{"formula": "C14H10Bi4", "sg": "P-1", "xc": "rVV10", "E_form [eV per atom]": 0.1}
{"formula": "Cs3SbO4", "sg": "Imm2", "xc": "AM05", "remark": "doubtful: it includes the strain energy of another functional's geometry", "E_form [eV per atom]": -1.6}
{"formula": "NbZn4 intermetallic", "sg": "R-3m", "xc": "RPA@r²SCAN", "E_form [eV per atom]": 0.1}
{"formula": "strontium cadmium antimonide SrCd2Sb2", "sg": "P-3m1", "xc": "WC", "remark": "doubtful: it includes the strain energy of another functional's geometry", "E_form [eV per atom]": -0.5}